Computed values

According to TASK, oxygen interstitial close to the amorphous HfO2/amorphous InGa3Zn2O8 interface (6.3 Å into the amorphous InGa3Zn2O8 from interface 1, bonded to 1 Ga + 1 O at charge +1, bonded to 1 Ga + 1 In + 2 Zn at charge -2) (remark: one site in one model; shallow levels aren't counted) has a stable defect charge at EF − EV = 0, with EV that of a-InGa3Zn2O8 of 1 e and a stable charge q with the Fermi energy at the amorphous InGa3Zn2O8 conduction-band edge of -2 e.
According to HISS, an O vacancy with added S near the interface of amorphous Al2O3 on amorphous InGa3Zn2O8 (0.3 Å into the amorphous InGa3Zn2O8 from interface 1) (remark: one site in one model; shallow levels aren't counted; the passivant doesn't stay bonded at the defect; includes a wider rearrangement of the stack; a more oxidized form may be more stable; a charge that is stable in HSE06 wasn't tried in r2SCAN; its depth differs with its charge) has a stable defect charge at EF − EV = 0, with EV that of a-InGa3Zn2O8 of 6 e.